Simulation summary

Crystal & Symmetry & Method & Result \\
\hline
SrPd5 & P6/mmm & r2SCAN meta-GGA & ratio of the second-greatest to the greatest of the three principal plasma energies 0.81; share of sunlight that a flat surface absorbs 35 %; transmittance of daylight through a film 10 nm thick 27 %; plasmonic quality −ε1/ε2 at 633 nm 0.51; reflectance at 633 nm 63 %; contrast of the reflectance between polarisations at 633 nm 7 points \\
Y4Ga4O11 & P1 & r2SCAN meta-GGA & volume 11.7 Å³/atom \\